{"formula": "V_O + F near the interface of a-SiO2 on a-InGaZnO4 (model 2)", "case": "a-SiO2 side of interface 1, d = 0.4 Å", "xc": "HISS", "remark": "one site in one model; shallow levels aren't counted; includes a wider rearrangement of the stack", "charge state stable throughout the band gap of amorphous InGaZnO4 [e]": 1}
{"formula": "oxygen-vacancy–fluorine complex near the interface of an amorphous Al2O3 film on amorphous InGaZnO4", "case": "a-InGaZnO4 side of interface 2, d = 2.5 Å", "xc": "r²SCAN", "remark": "one site in one model; shallow levels aren't counted", "charge state stable throughout the band gap of amorphous InGaZnO4 [e]": 1}